Relaxed structures from a DFT study of Be on Si's site at the 30° Shockley partial in Si (Fd-3m)

They can include metastable forms and reference structures, such as a clean host or a free molecule. Learned potentials proposed many of the starting structures, and made any amorphous part.

The defect in the dipole's cell (BeSi575), relaxed in r2SCAN:
576
Lattice="20.5541 -18.8822 0.9265 19.5229 18.8822 -0.7957 0 0 15.3992" pbc="T T T"
Si 11.99 9.036 -0.324
Si 27.571 9.817 -0.259
Si 16.499 5.894 -0.154
Si 25.388 6.665 -0.169
Si 25.364 9.015 -0.182
Si 14.227 9.825 -0.21
Si 14.247 12.199 -0.195
Si 16.551 3.536 -0.086
Si 23.233 3.527 -0.067
Si 23.176 5.88 -0.123
Si 18.726 6.67 -0.125
Si 18.705 9.028 -0.144
Si 20.93 9.807 -0.137
Si 20.936 12.165 -0.111
Si 23.157 12.948 -0.134
Si 16.492 12.968 -0.128
Si 16.546 15.332 -0.058
Si 23.192 15.304 -0.07
Si 21.023 2.74 -0.045
Si 18.793 16.109 -0.028
Si 12.38 -0.411 0.14
Si 18.917 -0.397 0.082
Si 14.552 0.39 0.068
Si 21.124 0.386 0.064
Si 12.422 -2.78 0.266
Si 25.761 -2.751 0.253
Si 28.079 -6.668 0.397
Si 10.289 -6.038 0.438
Si 10.284 -3.729 0.436
Si 30.32 -3.456 0.427
Si 30.306 -5.841 0.493
Si 8.049 -6.732 0.557
Si 5.876 -2.775 0.669
Si 32.529 -2.584 0.731
Si 5.951 -0.394 0.846
Si 3.786 0.409 0.936
Si 39.547 -0.407 1.063
Si 37.354 0.401 1.11
Si 4.065 2.764 1.16
Si 6.333 3.53 1.24
Be 32.83 -0.405 1.278
Si 6.378 5.895 1.317
Si 33.128 3.601 1.441
Si 33.14 5.941 1.492
Si 8.627 6.651 1.515
Si 28.709 6.704 1.618
Si 28.692 9.044 1.636
Si 10.873 9.851 1.572
Si 9.186 -0.626 1.716
Si 10.951 2.695 1.678
Si 30.95 2.785 1.679
Si 13.136 5.884 1.676
Si 26.511 5.887 1.743
Si 15.352 9.042 1.727
Si 13.174 3.519 1.76
Si 26.559 3.534 1.798
Si 19.844 5.882 1.809
Si 15.365 6.676 1.754
Si 22.063 6.663 1.801
Si 22.038 9.016 1.785
Si 17.586 9.818 1.775
Si 24.255 9.796 1.751
Si 24.254 12.146 1.773
Si 17.6 12.18 1.799
Si 19.832 12.957 1.821
Si 24.489 0.386 1.945
Si 17.681 2.747 1.862
Si 24.358 2.74 1.857
Si 19.9 3.527 1.868
Si 19.881 15.315 1.891
Si 22.109 16.106 1.877
Si 15.598 -0.399 2.041
Si 22.28 -0.401 1.979
Si 28.896 -0.379 1.973
Si 11.246 0.368 2.037
Si 17.804 0.393 2.004
Si 17.97 -16.114 2.097
Si 20.192 -15.317 2.077
Si 20.179 -3.534 2.113
Si 15.725 -2.754 2.128
Si 22.397 -2.754 2.118
Si 20.243 -12.96 2.152
Si 15.825 -12.158 2.208
Si 22.472 -12.178 2.166
Si 15.824 -9.809 2.233
Si 22.487 -9.818 2.196
Si 18.039 -9.025 2.194
Si 24.718 -9.041 2.242
Si 18.016 -6.672 2.18
Si 24.707 -6.679 2.221
Si 13.571 -5.908 2.244
Si 20.233 -5.889 2.169
Si 13.527 -3.554 2.193
Si 26.902 -3.532 2.218
Si 26.937 -5.894 2.297
Si 9.169 -2.886 2.328
Si 29.123 -2.714 2.291
Si 29.2 -9.848 2.398
Si 11.39 -9.071 2.353
Si 11.376 -6.732 2.373
Si 31.442 -6.646 2.449
Si 31.008 0.515 2.377
Si 6.943 -5.961 2.5
Si 6.961 -3.621 2.544
Si 33.675 -5.844 2.623
Si 33.704 -3.45 2.666
Si 7.255 0.365 2.695
Si 35.98 -2.742 2.787
Si 2.715 -0.407 2.854
Si 0.524 0.402 2.903
Si 36.191 -0.383 2.99
Si 34.003 0.468 3.086
Si 7.478 2.706 3.148
Si 34.205 2.798 3.35
Si 32.032 6.711 3.434
Si 9.748 3.435 3.534
Si 29.814 3.681 3.549
Si 9.753 5.827 3.474
Si 29.799 5.998 3.547
Si 11.99 9.038 3.524
Si 11.988 6.655 3.573
Si 14.222 9.84 3.631
Si 27.585 9.803 3.588
Si 14.234 12.221 3.642
Si 14.319 2.738 3.726
Si 27.666 2.756 3.723
Si 16.494 5.89 3.695
Si 23.186 5.88 3.724
Si 18.721 6.669 3.724
Si 25.398 6.669 3.675
Si 18.704 9.028 3.703
Si 25.371 9.019 3.665
Si 20.93 9.808 3.711
Si 20.942 12.167 3.735
Si 23.166 12.949 3.713
Si 16.482 12.973 3.72
Si 21.031 2.742 3.802
Si 16.544 3.53 3.765
Si 23.241 3.525 3.779
Si 16.529 15.336 3.79
Si 23.213 15.308 3.774
Si 18.774 16.114 3.824
Si 18.959 -0.394 3.92
Si 25.538 -0.403 3.916
Si 14.44 0.387 3.948
Si 21.165 0.388 3.9
Si 27.717 0.391 3.852
Si 21.277 -16.114 3.995
Si 16.89 -15.299 4.042
Si 23.519 -15.32 4.019
Si 19.057 -2.749 4.027
Si 12.227 -0.429 4.046
Si 23.577 -12.961 4.094
Si 16.924 -12.948 4.117
Si 19.142 -12.165 4.086
Si 19.148 -9.81 4.116
Si 21.371 -9.03 4.118
Si 21.35 -6.674 4.103
Si 16.902 -5.892 4.106
Si 23.575 -5.898 4.13
Si 16.849 -3.539 4.053
Si 23.525 -3.541 4.066
Si 12.415 -2.776 4.123
Si 25.745 -2.751 4.105
Si 25.819 -12.187 4.159
Si 25.844 -9.819 4.181
Si 14.714 -9.031 4.168
Si 14.693 -6.681 4.158
Si 28.092 -6.658 4.248
Si 12.509 -9.839 4.251
Si 28.084 -9.038 4.296
Si 10.245 -5.919 4.294
Si 30.329 -5.832 4.343
Si 10.225 -3.558 4.299
Si 30.343 -3.442 4.277
Si 8.047 -6.731 4.407
Si 5.917 -2.795 4.51
Si 32.625 -2.701 4.63
Si 6.131 -0.432 4.632
Si 3.923 0.391 4.739
Si 30.926 0.611 4.807
Si 39.457 -0.399 4.927
Si 32.996 -0.378 5.041
Si 37.249 0.412 4.988
Si 4.084 2.755 4.999
Si 6.347 3.52 5.074
Si 6.386 5.888 5.158
Si 33.129 3.631 5.284
Si 33.14 5.962 5.345
Si 30.932 2.87 5.41
Si 8.631 6.648 5.36
Si 10.873 9.847 5.423
Si 10.923 2.681 5.543
Si 13.126 5.873 5.528
Si 28.706 6.705 5.51
Si 28.692 9.045 5.507
Si 13.159 3.504 5.614
Si 26.551 3.54 5.646
Si 26.505 5.892 5.599
Si 15.358 6.672 5.599
Si 22.065 6.663 5.646
Si 15.349 9.041 5.568
Si 22.038 9.016 5.632
Si 17.585 9.814 5.621
Si 24.255 9.794 5.6
Si 24.249 12.143 5.626
Si 17.601 12.175 5.641
Si 28.973 -0.363 5.729
Si 17.686 2.748 5.707
Si 24.352 2.742 5.714
Si 19.903 3.529 5.714
Si 19.846 5.884 5.655
Si 19.834 12.956 5.664
Si 19.887 15.315 5.729
Si 22.117 16.108 5.715
Si 15.633 -0.399 5.846
Si 17.83 0.395 5.824
Si 24.453 0.388 5.837
Si 20.18 -15.317 5.932
Si 22.254 -0.401 5.857
Si 17.949 -16.111 5.96
Si 20.236 -12.959 6.004
Si 22.466 -12.173 6.019
Si 22.487 -9.814 6.047
Si 18.04 -9.022 6.046
Si 18.014 -6.67 6.035
Si 20.231 -5.889 6.022
Si 13.534 -3.557 6.041
Si 20.175 -3.535 5.966
Si 15.731 -2.754 5.97
Si 22.392 -2.754 5.972
Si 11.091 0.348 5.986
Si 15.829 -12.151 6.057
Si 15.825 -9.803 6.085
Si 24.72 -9.034 6.094
Si 24.713 -6.671 6.07
Si 13.575 -5.91 6.087
Si 26.947 -5.881 6.144
Si 26.916 -3.515 6.063
Si 29.152 -2.696 6.134
Si 29.201 -9.851 6.247
Si 11.39 -9.072 6.18
Si 11.379 -6.735 6.175
Si 31.442 -6.651 6.308
Si 9.144 -2.878 6.305
Si 6.937 -5.964 6.354
Si 6.943 -3.626 6.422
Si 33.685 -5.883 6.502
Si 33.721 -3.513 6.578
Si 2.763 -0.404 6.641
Si 7.092 0.392 6.645
Si 35.987 -2.757 6.66
Si 0.563 0.402 6.702
Si 36.157 -0.396 6.925
Si 9.142 -0.624 6.958
Si 7.449 2.723 7.018
Si 33.957 0.424 7.061
Si 34.162 2.784 7.187
Si 9.746 5.831 7.327
Si 32.03 6.72 7.291
Si 9.733 3.442 7.39
Si 29.853 3.549 7.408
Si 29.832 5.907 7.404
Si 11.984 6.652 7.424
Si 11.991 9.033 7.374
Si 27.572 9.815 7.438
Si 16.498 5.896 7.541
Si 25.388 6.666 7.529
Si 25.365 9.015 7.516
Si 14.23 9.817 7.486
Si 14.254 12.185 7.501
Si 14.332 2.739 7.572
Si 27.663 2.763 7.57
Si 16.551 3.537 7.611
Si 23.233 3.528 7.631
Si 23.176 5.881 7.576
Si 18.726 6.671 7.572
Si 18.704 9.029 7.552
Si 20.929 9.808 7.56
Si 20.935 12.165 7.585
Si 23.157 12.947 7.563
Si 16.497 12.957 7.57
Si 16.555 15.316 7.641
Si 23.19 15.304 7.627
Si 25.634 -0.397 7.743
Si 27.843 0.417 7.66
Si 21.023 2.742 7.654
Si 18.798 16.107 7.672
Si 21.286 -16.115 7.837
Si 12.38 -0.412 7.84
Si 18.918 -0.395 7.782
Si 14.552 0.39 7.767
Si 21.124 0.388 7.763
Si 16.861 -15.312 7.905
Si 23.528 -15.324 7.857
Si 23.581 -12.965 7.937
Si 19.133 -12.172 7.939
Si 16.84 -3.535 7.905
Si 23.532 -3.536 7.913
Si 19.048 -2.749 7.879
Si 16.911 -12.956 7.97
Si 25.824 -12.194 8.003
Si 19.146 -9.815 7.966
Si 25.845 -9.825 8.028
Si 14.708 -9.032 8.02
Si 21.37 -9.031 7.969
Si 14.683 -6.683 8.011
Si 21.354 -6.674 7.952
Si 16.893 -5.89 7.958
Si 23.58 -5.894 7.979
Si 12.422 -2.78 7.966
Si 25.758 -2.748 7.952
Si 12.494 -9.818 8.106
Si 28.083 -9.041 8.144
Si 28.087 -6.66 8.099
Si 10.289 -6.04 8.139
Si 10.284 -3.73 8.137
Si 30.325 -3.444 8.141
Si 30.321 -5.835 8.197
Si 8.05 -6.734 8.255
Si 5.876 -2.777 8.367
Si 32.596 -2.713 8.512
Si 5.947 -0.395 8.538
Si 3.782 0.409 8.627
Si 39.555 -0.408 8.758
Si 37.368 0.4 8.809
Si 4.062 2.762 8.858
Si 6.331 3.529 8.938
Si 32.826 -0.38 8.996
Si 6.377 5.894 9.016
Si 33.12 3.602 9.155
Si 33.137 5.941 9.195
Si 8.626 6.648 9.214
Si 28.704 6.714 9.325
Si 28.69 9.052 9.34
Si 10.874 9.842 9.272
Si 9.183 -0.626 9.414
Si 10.95 2.694 9.377
Si 30.913 2.865 9.374
Si 13.136 5.882 9.375
Si 26.508 5.893 9.446
Si 15.354 9.036 9.426
Si 13.174 3.518 9.459
Si 26.553 3.541 9.5
Si 19.844 5.884 9.508
Si 15.366 6.673 9.452
Si 22.063 6.663 9.501
Si 22.038 9.017 9.484
Si 17.588 9.812 9.475
Si 24.255 9.796 9.45
Si 24.252 12.146 9.471
Si 17.604 12.172 9.5
Si 19.835 12.953 9.52
Si 24.48 0.389 9.65
Si 17.681 2.749 9.561
Si 24.354 2.743 9.559
Si 19.901 3.528 9.568
Si 19.884 15.31 9.591
Si 22.111 16.105 9.576
Si 15.599 -0.398 9.742
Si 22.274 -0.4 9.682
Si 28.836 -0.379 9.662
Si 11.244 0.367 9.736
Si 17.805 0.395 9.704
Si 17.966 -16.115 9.798
Si 20.19 -15.318 9.777
Si 20.177 -3.534 9.812
Si 15.725 -2.753 9.829
Si 22.394 -2.753 9.817
Si 20.241 -12.961 9.852
Si 15.823 -12.158 9.912
Si 22.47 -12.178 9.866
Si 15.823 -9.809 9.934
Si 22.487 -9.819 9.896
Si 18.038 -9.026 9.894
Si 24.719 -9.04 9.942
Si 18.015 -6.673 9.88
Si 24.707 -6.678 9.92
Si 13.571 -5.907 9.946
Si 20.232 -5.889 9.869
Si 13.527 -3.553 9.893
Si 26.901 -3.528 9.917
Si 26.938 -5.891 9.997
Si 9.168 -2.886 10.027
Si 29.125 -2.708 10
Si 30.902 0.604 9.988
Si 29.2 -9.852 10.097
Si 11.39 -9.07 10.061
Si 11.377 -6.731 10.077
Si 31.448 -6.658 10.155
Si 6.943 -5.963 10.199
Si 6.96 -3.622 10.243
Si 33.697 -5.902 10.345
Si 33.743 -3.537 10.419
Si 7.25 0.364 10.391
Si 36.012 -2.774 10.501
Si 2.724 -0.408 10.549
Si 0.538 0.399 10.599
Si 36.296 -0.421 10.724
Si 7.476 2.704 10.847
Si 34.13 0.369 10.852
Si 34.205 2.749 11.028
Si 32.036 6.699 11.145
Si 9.747 3.432 11.233
Si 9.752 5.824 11.173
Si 11.99 9.032 11.226
Si 29.802 3.704 11.266
Si 29.794 6.013 11.259
Si 11.987 6.65 11.273
Si 14.228 9.819 11.34
Si 27.584 9.803 11.294
Si 14.319 2.739 11.426
Si 27.66 2.763 11.427
Si 16.494 5.889 11.396
Si 23.185 5.881 11.425
Si 18.721 6.669 11.424
Si 25.397 6.67 11.379
Si 18.704 9.027 11.405
Si 25.369 9.02 11.367
Si 20.93 9.808 11.411
Si 14.247 12.189 11.36
Si 20.943 12.165 11.436
Si 23.167 12.949 11.413
Si 16.491 12.955 11.427
Si 21.031 2.743 11.503
Si 16.544 3.53 11.466
Si 23.241 3.526 11.482
Si 16.542 15.314 11.505
Si 23.213 15.307 11.474
Si 18.784 16.106 11.529
Si 18.959 -0.393 11.622
Si 25.532 -0.401 11.621
Si 14.439 0.388 11.648
Si 21.166 0.389 11.605
Si 27.707 0.397 11.56
Si 21.278 -16.116 11.694
Si 16.884 -15.319 11.749
Si 23.519 -15.321 11.717
Si 19.056 -2.748 11.727
Si 12.226 -0.428 11.746
Si 16.919 -12.962 11.816
Si 23.577 -12.962 11.794
Si 19.137 -12.173 11.786
Si 19.145 -9.816 11.815
Si 21.368 -9.034 11.817
Si 21.349 -6.677 11.802
Si 16.903 -5.892 11.807
Si 23.574 -5.899 11.829
Si 16.849 -3.539 11.753
Si 23.522 -3.542 11.764
Si 12.414 -2.775 11.823
Si 25.741 -2.749 11.804
Si 25.819 -12.188 11.858
Si 25.843 -9.821 11.88
Si 14.714 -9.033 11.87
Si 14.693 -6.682 11.859
Si 28.09 -6.661 11.947
Si 12.513 -9.847 11.957
Si 28.083 -9.04 11.995
Si 10.244 -5.918 11.996
Si 30.327 -5.84 12.041
Si 10.224 -3.556 12
Si 30.343 -3.452 11.983
Si 8.046 -6.731 12.11
Si 5.918 -2.795 12.21
Si 32.628 -2.728 12.335
Si 6.132 -0.433 12.333
Si 3.924 0.39 12.44
Si 30.961 0.587 12.448
Si 39.505 -0.409 12.64
Si 37.321 0.398 12.7
Si 4.084 2.754 12.698
Si 33.025 -0.414 12.778
Si 6.346 3.519 12.773
Si 6.385 5.887 12.857
Si 33.148 3.571 12.988
Si 33.151 5.92 13.047
Si 30.942 2.842 13.098
Si 8.631 6.646 13.059
Si 10.872 9.844 13.122
Si 10.922 2.681 13.243
Si 13.126 5.873 13.23
Si 28.708 6.704 13.225
Si 28.693 9.044 13.214
Si 13.159 3.504 13.314
Si 26.506 5.892 13.303
Si 15.359 6.668 13.305
Si 22.064 6.663 13.348
Si 15.351 9.034 13.278
Si 22.037 9.016 13.334
Si 17.587 9.811 13.326
Si 24.254 9.794 13.301
Si 24.249 12.143 13.327
Si 28.999 -0.367 13.411
Si 17.686 2.748 13.408
Si 24.354 2.741 13.418
Si 19.903 3.529 13.416
Si 26.554 3.539 13.354
Si 19.846 5.884 13.356
Si 17.605 12.172 13.35
Si 19.837 12.953 13.368
Si 19.891 15.311 13.435
Si 22.12 16.107 13.418
Si 15.632 -0.399 13.546
Si 17.829 0.395 13.525
Si 24.46 0.388 13.547
Si 20.185 -15.317 13.633
Si 22.258 -0.401 13.562
Si 17.96 -16.117 13.658
Si 20.238 -12.96 13.704
Si 22.467 -12.174 13.719
Si 22.486 -9.815 13.746
Si 18.039 -9.028 13.746
Si 18.014 -6.674 13.734
Si 20.23 -5.891 13.722
Si 13.533 -3.557 13.741
Si 20.175 -3.536 13.665
Si 15.73 -2.754 13.67
Si 22.392 -2.755 13.672
Si 11.09 0.348 13.687
Si 15.828 -12.163 13.757
Si 15.824 -9.812 13.785
Si 24.719 -9.036 13.793
Si 24.711 -6.673 13.768
Si 13.575 -5.91 13.787
Si 26.944 -5.884 13.842
Si 26.911 -3.517 13.758
Si 29.144 -2.704 13.831
Si 29.199 -9.854 13.946
Si 11.39 -9.074 13.881
Si 11.379 -6.736 13.875
Si 31.439 -6.655 14.009
Si 9.143 -2.876 14.005
Si 6.936 -5.963 14.056
Si 6.942 -3.625 14.123
Si 33.681 -5.888 14.2
Si 33.705 -3.518 14.3
Si 7.091 0.393 14.348
Si 35.978 -2.759 14.353
Si 2.776 -0.406 14.352
Si 0.582 0.399 14.416
Si 36.172 -0.393 14.598
Si 9.142 -0.623 14.66
Si 7.448 2.724 14.718
Si 33.959 0.322 14.863
Si 34.175 2.715 14.904
Si 9.746 5.832 15.028
Si 32.036 6.705 14.983
Si 9.733 3.443 15.09
Si 29.878 3.506 15.117
Si 29.845 5.876 15.106
Si 11.984 6.654 15.125
Si 14.332 2.739 15.272
Si 27.677 2.753 15.271
Si 25.662 -0.399 15.446
Si 27.886 0.409 15.365
Si 21.291 -16.116 15.537
Si 16.854 -15.328 15.601
Si 23.53 -15.325 15.558
Si 23.581 -12.966 15.637
Si 19.132 -12.176 15.638
Si 16.84 -3.537 15.604
Si 23.533 -3.536 15.612
Si 19.049 -2.75 15.579
Si 16.912 -12.967 15.67
Si 25.823 -12.196 15.702
Si 19.146 -9.818 15.666
Si 25.842 -9.828 15.727
Si 14.708 -9.036 15.718
Si 21.37 -9.033 15.668
Si 14.682 -6.685 15.71
Si 21.354 -6.675 15.652
Si 16.893 -5.892 15.657
Si 23.581 -5.894 15.678
Si 12.497 -9.828 15.8
Si 28.078 -9.046 15.843
